First-principles data

We ran DFT (LDA) on Sc<sub>6</sub>RuSe<sub>2</sub> in P-62m, No. 189 and found that its calculated energy band gap is 0.00 eV.